Calculated properties

Crystal & Symmetry & System & Functional & Result \\
\hline
(010)-oriented VNiGe surface & P2$_{1}$/m, no. 11 & 10.1 Å thick film & HSEsol+SOC & work function φ 4.71 eV \\
η-TiNi3 & P63/mmc & (0001) surface, 10.3 Å film & r2SCAN & DOS within ~0.2 eV of E$_{F}$ 0.898 states/eV per atom \\
Ir$_{4}$Rh$_{4}$Ni & - & (110) thin film, around 11 Å in thickness, indices relative to the ordered structure's axes, outermost Ir exchanged for Pd & PBEsol & mean nearest-neighbour (NN) spacing 2.610 Å; distance between the outermost atomic planes 9.358 Å; substituent–host NN distance in the slab 2.639 Å \\
Zn$_{4}$Ga$_{5}$Al$_{2}$ & C2/m, no. 12 & - & optB86b-vdW & DOS within ~0.4 eV of E$_{F}$ 0.347 states/eV per atom \\
3R-YCuO$_{2}$ & - & Y-site Ba, sublattice concentration 1/7 & GAM & net spin magnetic moment per cell 1 μB; maximum spin magnetic moment on a single atom 0.096 μB \\
BaCaAu$_{2}$Bi$_{2}$ & C2/m, no. 12 & - & r2SCAN & DOS within ~0.4 eV of E$_{F}$ 0.092 states/eV per atom \\
Mg$_{2}$SeTe & Cm, no. 8 & Se-site Sb (site 2 of 2), sublattice concentration 1/12 & DD-r²SCANH & computed HOMO-LUMO gap 1.844 eV; net spin magnetic moment per cell 1 μB; maximum spin magnetic moment on a single atom 0.380 μB \\
low-temperature orthorhombic lanthanum copper oxide & - & O-site S (6-fold site), sublattice concentration 1/16 & PBEsol & DOS within ~0.4 eV of E$_{F}$ 0.155 states/eV per atom \\